{"compound": "TiNbGe₂", "space_group": "No. 38", "method": "r2SCAN", "near-Fermi-level density of states (DOS, window half-width ≈ 0.4 eV) [states/eV per atom]": 0.506}
{"compound": "ordered Ta₀.₅Nb₀.₅Co₂", "space_group": "No. 216", "method": "PBE", "near-Fermi-level density of states (DOS, window half-width ≈ 0.4 eV) [states/eV per atom]": 1.451, "spin polarization near the Fermi level [%]": -7.10}
{"compound": "NaZnSb", "space_group": "No. 129", "method": "PBEsol", "near-Fermi-level density of states (DOS, window half-width ≈ 0.4 eV) [states/eV per atom]": 0.128}
{"compound": "Zr₂CS MAX phase", "system": "neutral vacant S site (VS), 32-atom simulation cell", "method": "PBEsol", "near-Fermi-level density of states (DOS, window half-width ≈ 0.4 eV) [states/eV per atom]": 0.266}
{"compound": "Mn₆SnBi", "space_group": "No. 187", "method": "AM05", "near-Fermi-level density of states (DOS, window half-width ≈ 0.4 eV) [states/eV per atom]": 1.077, "spin polarization near the Fermi level [%]": 19.49, "largest local spin magnetic moment μ_spin [Bohr magnetons]": 1.841}
{"compound": "HfZrVSe₆", "system": "sheet", "method": "LDA", "near-Fermi-level density of states (DOS, window half-width ≈ 0.4 eV) [states/eV per atom]": 0.452, "spin polarization near the Fermi level [%]": 70.52, "largest local spin magnetic moment μ_spin [Bohr magnetons]": 1.191}
{"compound": "Ga₃AlN₃P", "space_group": "No. 156", "method": "LAK", "near-Fermi-level density of states (DOS, window half-width ≈ 0.4 eV) [states/eV per atom]": 0.046}
{"compound": "LaAu", "space_group": "No. 63", "system": "substitutional Cu on the Au site (CuAu), -0.5% (001) epitaxial strain, dopant fraction 1/12", "method": "r2SCAN", "near-Fermi-level density of states (DOS, window half-width ≈ 0.4 eV) [states/eV per atom]": 0.742}
{"compound": "CsCl-type TiRu", "method": "LAK", "near-Fermi-level density of states (DOS, window half-width ≈ 0.4 eV) [states/eV per atom]": 0.225}
{"compound": "Ni₃Ag₃Sn₂", "space_group": "No. 115", "system": "substitutional Fe on the Ni site (FeNi) (site 2 of 3), 16.7% Fe substitution", "method": "PBEsol", "near-Fermi-level density of states (DOS, window half-width ≈ 0.4 eV) [states/eV per atom]": 0.598, "spin polarization near the Fermi level [%]": -13.08, "total spin moment per cell [Bohr magnetons]": 2.393, "largest local spin magnetic moment μ_spin [Bohr magnetons]": 2.385}
{"compound": "Ta₂NbGe₆", "space_group": "No. 21", "system": "substitutional Si on the Ge site (SiGe) (next to 5 Ge, 3 Nb and 2 Ta), 4.17% Si substitution", "method": "r2SCAN", "near-Fermi-level density of states (DOS, window half-width ≈ 0.4 eV) [states/eV per atom]": 0.315}
{"compound": "CoPtSi4", "space_group": "R-3m", "method": "PBEsol", "near-Fermi-level density of states (DOS, window half-width ≈ 0.4 eV) [states/eV per atom]": 0.202}